DFT results

SiSiSi* → Si2* + Si* on Mo(321) / harmonic transition-state theory on optB88-vdW//rev-vdW-DF2 (remark: the same calculation in rev-vdW-DF2 missed its lab check on barriers; an adsorbate's atoms are at most weakly bonded to each other) / base-10 logarithm of the forward reaction rate constant in s⁻¹ at 200 °C: 9.2 / base-10 logarithm of the forward reaction rate constant in s⁻¹ at 300 °C: 9.8 / base-10 logarithm of the forward reaction rate constant in s⁻¹ at 400 °C: 10.2 / log10 k_b (s⁻¹ per site, unit coverages) at 300 °C: 8.6